Calculated properties

formula & symmetry & case & method & remark & result \\
\hline
LaCuOSe & P4/nmm & -2% biaxial strain in the (110) plane & PBE & doubtful & mean in-plane stress, positive in tension -2.617 GPa \\
TaSiC$_{2}$ & P3m1 & - & SevenNet-0 (machine-learned potential) & - & volume 12 Å³/atom \\